First-principles data

Q: What does HSE06 ΔSCF on r2SCAN geometries give for a Bi substitutional paired with a N substitutional in c-silicon (charge 0, atom: Si with 1 N at 1.84 Å and 3 Si at 2.34 to 2.44 Å, 1.8 Å from the defect) (remark: such values missed their lab check; one k-point can split like atoms by about 0.3 eV; the frozen core may make Si's shifts 10 to 20% too large)?
A: The Si 2p core-level shift relative to the perfect crystal is 0.97 eV.

Task: estimate the PBEsol (partly with r2SCAN force constants) + T-matrix and Boltzmann transport result for a Fe substitutional in cubic diamond (carbon) (electrically neutral) (remark: the same calculation in r2SCAN missed its lab check; rough, as it's largely extrapolated to long waves; from a small supercell, whose images affect the defect strongly).
Answer: lattice thermal conductivity at 300 K for a defect concentration of 1 × 10²¹ cm⁻³ 196 W/m·K

Task: estimate the r2SCAN with half a core hole result for an O atom (neighbours Ga at 1.89 Å (which has 5 O), In at 2.10 Å (5 O), In at 2.18 Å (6 O)) in amorphous InGaZnO_x (In/Ga/Zn molar ratio 1/2/1) (non-defective cell, melt-quench realization 2, spectrum broadened by 1 eV, photon energies calibrated using the experimental ZnO peak) (remark: not checked against measurements; a learned potential made the glass).
Answer: O K-edge XANES peak height (absolute cross section, peak 1 of 2) 1.25 Mb and O K-edge XANES peak height (absolute cross section, 2nd of 2 peaks) 0.70 Mb

Q: What does scalar-relativistic ωB97M-V give for an isolated pair of neutral Mg and Ag atoms (lowest electronic state found, relative to the separate atoms) (remark: not checked against measurements)?
A: The interaction energy at a separation of 1.8 Å is 2.895 eV, the interaction energy at a separation of 2 Å is 0.856 eV, the interaction energy at a separation of 2.2 Å is -0.093 eV and the interaction energy at a separation of 2.4 Å is -0.491 eV.

Task: estimate the PBEsol + Landauer transport result for interstitial O impurity at an asymmetric Σ27 grain boundary in fcc Cu, (1 -4 1)/(-11 -4 5), misorientation 35.4° (MLFF-screened site, rank 65 out of 91 counting from the most stable, areal solute concentration 1.23 atoms/nm²) (remark: the same calculation in r2SCAN missed its lab check on pure metals' clean boundaries).
Answer: additional specific resistance due to the solute 0.14 fΩ m², ASR (area-specific resistance) 0.308 fΩ m², R̄ 25.9 % and areal Landauer conductance 0.8402 ×10¹⁵ S/m²

Q: What does B2GP-PLYP-D3(BJ)//ωB97X-D3(BJ) give for gaseous Ta(OEt)⁻ (quartet, anion of: ethoxotantalum) (remark: the doublet is spin-contaminated, so the true gap may differ much)?
A: The electronic energy of the doublet relative to the quartet is 0.31 eV.

Task: estimate the B2GP-PLYP-D3(BJ)//ωB97X-D3(BJ) result for neutral loss of SiH3 on electron ionization of gaseous AsH2(SiH3) (products: AsH2⁺ + SiH3 + 2 e⁻) (remark: not checked against measurements).
Answer: thermodynamic energy threshold E_thr at 0 K 12.07 eV

Task: estimate the RPBE on rescaled r2SCAN geometries result for a free-standing 1.49 nm thick (0001) film of Ru (P63/mmc) (7 atomic layers, 300 K, current along [1-100]) (remark: not checked against measurements).
Answer: Sharvin conductance per unit width with EF shifted by -0.2 eV 28.5 G₀/nm, Sharvin conductance per unit width with EF shifted by -0.1 eV 30.8 G₀/nm, Sharvin conductance per unit width with EF shifted by +0.1 eV 28.7 G₀/nm and Sharvin conductance per unit width with EF shifted by +0.2 eV 28.9 G₀/nm

Q: What does transition-state theory on ωB97M-V//r2SCAN+rVV10 give for MoO2Cl2 adsorbed on a full inhibitor layer of methanesulfonic acid (bound by MeSO3H + NH2* → CH3SO3* + NH3; 3.4 per nm²), less one molecule per cell, on a-Si3N4 slab terminated by NH2 (4.3 nm⁻²) and NH (4.3 nm⁻²) (1.16 nm² supercell, gas pressure 10 Pa) (remark: not checked against measurements; one patch of a glass that a learned potential made; the slab has a lower form; with estimated vibrations)?
A: The log10 of the equilibrium site occupancy (fraction of sites) by the intact molecule at 400 °C, neglecting reactions is -6.0.

Task: estimate the HSE06 on r2SCAN geometries result for an O atom (bonded to 1 In, 1 Ga and 2 Zn; 3.21 Å from the defect) at interstitial H (charge -1; as a hydroxyl; nearest metals Zn at 2.5 Å, Zn at 2.6 Å, Ga at 2.9 Å, In at 3.4 Å and Ga at 3.5 Å) in amorphous InGaZnO_x (In/Ga/Zn molar ratio 1/1/2) (remark: such values missed their lab check; a learned potential made the glass; metals trap two of the electrons, and in HSE06 such forms are almost never as stable as charge +1).
Answer: ¹⁷O NMR quadrupolar coupling parameter C_Q 3.02 MHz

Q: What does LAK on r2SCAN geometries give for an O atom (bonded to 2 Ga and 1 Zn; 2.82 Å from the defect) at an O vacancy holding one H (charge -1; as H on metal; the missing O was bonded to 2 In and 1 Ga; nearest metals Ga at 1.7 Å, In at 2.6 Å, Ga at 3.2 Å, Zn at 3.3 Å and In at 3.5 Å) in low-density amorphous structure of InGaZnO4 at 4.75 grams per cubic centimetre (remark: such values missed their lab check; a learned potential made the glass; it may ionize in a larger cell; metals trap two of the electrons, and in HSE06 such forms are almost never as stable as charge +1; the sign means little, as η is near 1)?
A: The ¹⁷O NMR quadrupolar coupling parameter C_Q is -4.65 MHz.

Q: What does ωB97X-D3(BJ) give for gaseous SnCl2(NMe2) (name: dichloro(dimethylamido)tin)?
A: The zero-point energy is 2.242 eV.

Q: What does hybrid DFT (HSE06) give for H_i in the interfacial region of Si4O5N2 on Si(001) (depth 0.1 Å in Si (interface 1), bonded to 1 N in charge state +1 and to 1 Si in charge state -1) (remark: one site in one model; shallow levels aren't counted)?
A: The charge state of lowest formation energy with EF at the silicon valence band edge is 1 e and the most stable charge state for a Fermi level at the Si conduction-band edge is -1 e.

Q: What does DD-r2SCAN give for Si substituting for Ga paired with a N vacancy defect in wurtzite gallium(III) nitride (P63mc) (spin state with total moment 1 μB for defect charge +3 and 0 μB for defect charge +2, metastable form of the defect at charge +2) (remark: one charge is never the lowest (negative U); the pair isn't bound at some charges; from an extrapolated curve; such barriers missed their lab check, and real ones can be far lower)?
A: The classical electron-capture energy barrier from the crossing of the configuration-coordinate curves, initial charge +3 is 1.17 eV.

Task: estimate the DFT (r2SCAN) result for the Σ3 (112)[1-10] symmetric tilt CSL boundary in CsCl-type RuAl with Al substituted by Ni (one Al atom replaced by solute per 0.87 nm² of GB, 1.4 Å from the boundary plane) (remark: not checked against measurements; a lower, rearranged form isn't counted; the host has moments that may be an artifact).
Answer: solute segregation energy, referenced to a substitutional site in bulk RuAl (negative values favour segregation) -0.23 eV

Task: estimate the r2SCAN-D4//ωB97X-D3(BJ) result for the gas-phase dissociative ionization e⁻ + PHMe → PMe⁺ + H + 2 e⁻ (remark: not checked against measurements).
Answer: thermodynamic energy threshold E_thr at 0 K 12.11 eV

Task: estimate the ωB97X-D3(BJ) result for gaseous SiMe2(nPr) (name: dimethyl(propyl)silicon).
Answer: minimum Si–C distance between central atom and ligand 1.882 angstrom, longest Si–C distance from the central atom to a ligand 1.889 angstrom, smallest angle between two Si–C bonds at the same Si atom 109 ° and θ_max(C–Si–C) 110 °

Q: What does DFT (r2SCAN) give for a freestanding NW (wire axis ∥ [0001], D = 0.48 nm) of VSi2 (vanadium disilicide) (P6222) (9 atoms/cell, cell formula V3Si6, 300 K, I ∥ wire axis) (remark: not checked against measurements; partly reconstructed from the ideal cut; magnetic here, unlike the bulk, perhaps spuriously; functionals differ widely on its moments; a lower magnetic state may have been missed)?
A: The ballistic conductance is 1.05 G₀, the ballistic conductance per unit area is 0.456 ×10¹⁵ S/m², the ratio of ballistic conductance per cross-sectional area to that of the bulk is 1.13, the conductivity relative to bulk at the same constant relaxation time is 0.727 and the majority-spin fraction of the ballistic conductance is 48 %.

Q: What does CCSD(T)//ωB97X-D3(BJ) give for the gas-phase dissociative electron attachment e⁻ + MoCl2(OEt) → MoCl(OEt)⁻ + Cl (remark: not checked against measurements)?
A: The thermodynamic energy threshold E_thr at 0 K is 2.71 eV.

Q: What does harmonic transition-state theory on r2SCAN+rVV10//rev-vdW-DF2 give for the reaction Ni(dmap)2* + H* → Ni(dmap)* + Hdmap* on Al/Ni-terminated NiAl(110) (Hdmap: 1-dimethylamino-2-propanol, dmap: 1-dimethylamino-2-propoxide) (remark: the same calculation in rev-vdW-DF2 missed its lab check on barriers; a lower path, on which other bonds change too, may exist; only an estimate, as no saddle converged)?
A: The log10 k_fwd (s⁻¹ per site, unit coverages) at 200 °C is 3.1, the log10 k_fwd (s⁻¹ per site, unit coverages) at 300 °C is 5.0, the log10 k_fwd (s⁻¹ per site, unit coverages) at 400 °C is 6.4 and the log₁₀(k_−1/s⁻¹), reverse step, per site with θ = 1 for each reacting adsorbate, T = 300 °C is 4.6.

Task: estimate the r2SCAN+rVV10 result for a free-standing (001) film of 7 cation layers cut from α-PbO2-type (Pbcn) TiO2 (indexed on a 4.5 × 5.5 × 4.9 Å cell, bare) (remark: not checked against measurements).
Answer: magnitude of the in-plane relative cation–anion displacement in the middle of the slab 0.030 angstrom and magnitude of the out-of-plane cation–anion polar displacement at the film center 0.000 angstrom

Task: estimate the ωB97M-V//ωB97X-D3(BJ) result for the vapor-phase elimination of atomic N from N2O to give NO (parent molecule: nitrous oxide) (remark: not checked against measurements).
Answer: D_0 4.88 eV

Q: What does hybrid DFT (HSE06) give for wurtzite Zn0.67Mg0.33O:Li (4.17% of cation sites) with compensating O vacancies (2.08% of O sites) (unstressed, disorder represented by a single Zn30Mg16Li2O47 quasirandom cell) (remark: not checked against measurements)?
A: The longitudinal wave velocity along the c axis at constant electric displacement is 6.70 km/s.

Q: What does rev-vdW-DF2//r2SCAN+rVV10 give for the etch step HF(g) → F (on 1 Hf) + H (on 1 O) (HF splitting its H-F bond, starting over Hf and O) on aminated monoclinic HfO2(001), with 3.8 bridging NH2 and 3.8 bridging OH per nm² (1.06 nm² cell) (remark: not checked against measurements; the surface is metastable, as it has a lower form)?
A: The reaction energy from the separated reactants to the product is -1.10 eV and the net energy change ΔE from infinitely separated reactants to the lowest-energy product structure found for the same dissociation (whether or not bonded as in the equation) is -1.26 eV.

Q: What does PBE0-D3(BJ) on r2SCAN+rVV10 geometries give for the reaction Si-O + HBr → Si-Br + H-O of one molecule with one Si-O bond in amorphous-phase SiO2 (for cleavage of one 1.64 Å bond selected for a low transition-state energy, where the attacked Si has 4 O neighbors and the departing O has 2 Si neighbors, with an Si–O–Si angle of 128°) (remark: barely checked against measurements; a learned potential made the glass; probably about 0.2 eV too low, to judge by coupled cluster on molecules)?
A: The ETS (vs. free gas + empty glass) is 0.54 eV and the barrier height from the molecule's lowest-energy configuration adjacent to the bond is 0.88 eV.

Task: estimate the ωB97M-V/SMD//B3LYP-D4 with no outer waters result for [In(OH)(H2O)5]²⁺ in aqueous solution (octahedral coordination, spin singlet).
Answer: In–OH Wiberg bond index 0.62, smallest WBI between In and a coordinated water molecule 0.29 and maximum In–OH₂ Wiberg bond index 0.30

Q: What does DFT (r2SCAN) give for Ni on In's site in bixbyite In2O3 (Ia-3) (charge +1, on the In site with 6 O at 2.18 Å, atom: In with 6 O at 2.11 to 2.23 Å, 3.8 Å from the defect)?
A: The ground-state Bader charge of In is 1.93 e and the change in In Bader charge relative to the perfect crystal is -0.01 e.

Task: estimate the ωB97M-V/C-PCM//B3LYP-D4 with no outer waters result for [Zn(H2O)6]^2+ + N2H4 <=> [Zn(N2H4)(H2O)5]^2+ + H2O (aqueous) (ligand, in any protonation state: hydrazine) (remark: the same calculation in ωB97M-V/SMD missed its lab check).
Answer: log₁₀ K_bind (25 °C) 3.6

Task: estimate the r2SCAN-D4//ωB97X-D3(BJ) result for dissociative electron ionisation of isolated Y(SiH3)3 (products: Y(SiH3)2, SiH3⁺, 2 e⁻) (remark: not checked against measurements).
Answer: thermodynamic energy threshold E_thr at 0 K 10.62 eV

Q: What does ωB97X-D3(BJ) give for gaseous MoCl(OEt) (name: chloro(ethoxo)molybdenum)?
A: The r(Mo-Cl) is 2.293 angstrom, the r(Mo-O) is 1.879 angstrom and the Cl–Mo–O valence angle is 135 °.

Task: estimate the r2SCAN+rVV10 result for a Zn atom (bonded to 2 C, and to O of the surface) of intact adsorbed ZnMe2 on hydroxyl-terminated α-Al2O3(0001) at a bridging OH coverage of 15.3 nm⁻² (surface coverage 0.73 nm⁻²).
Answer: distance from Zn to its nearest bonded C neighbour 1.96 angstrom, longest Zn–C bond 1.98 angstrom, Zn(adsorbate)-O(surface) bond distance 2.17 angstrom and height h above the top non-H atom of the adsorbate-free slab 2.2 angstrom

Q: What does r2SCAN+rVV10 give for the etch step (*Ge)(*GeH)(*Si)Si(OH) + H2O(g) + H2O(g) → (*GeH)(*Si)Si(OH)2 + *GeH + H2O(g) (H2O breaking the Si-Ge back bond, with a second H2O as the proton's relay) on (2×1) Si0.5Ge0.5(100) with one hydrogen atom chemisorbed on each atom of the surface dimers (Si site with initial bond lengths Si–O 1.66 Å, Si–Si 2.36 Å, Si–Ge 2.40 and 2.47 Å, cleavage of the 2.40 Å bond, 1.22 nm² surface cell) (remark: one random arrangement of the alloy)?
A: The r(Si–O) (newly formed bond, product) is 1.65 angstrom and the r(Ge–H) (newly formed bond, product) is 1.54 angstrom.